Computed values

Task: estimate the r2SCAN ΔSCF on r2SCAN+rVV10 geometries result for an Al atom (in C2H6Al; bonded to 2 C, and to 2 O of the surface) of reacted AlMe2Cl (split into C2H6Al (on Al and O) and Cl (on Al)) on clean amorphous Al₂O₃ surface (surface coverage 0.90 nm⁻²) (remark: its lab check passed, but had no case like this; one small patch, and a learned potential made the glass; other products may be lower).
Answer: core-level Al 2p3/2 binding-energy shift (relative to the substrate's own line) 0.01 eV, initial-state part of the Al 2p3/2 shift (relative to the substrate's own line) -0.08 eV and final-state (screening) part of the Al 2p3/2 shift (relative to the substrate's own line) 0.09 eV